Simulation summary

Mn3FeNi2 (space group P4/mmm, no. 123), +3% biaxial strain in the (110) plane
functional: BLYP
remark: doubtful: the cells may be in different spin or electronic states, so their differences needn't come from the stated change
N(E) within ~0.2 eV of EF: 1.103 states/eV per atom
spin polarization around the Fermi energy: -9.84 %
largest atomic spin magnetic moment: 3.496 μB

Si3Ge2Sn (space group P3m1, no. 156)
functional: GFN1-xTB (tight binding)
remark: without LO-TO splitting
highest Γ-point phonon frequency: 433 1/cm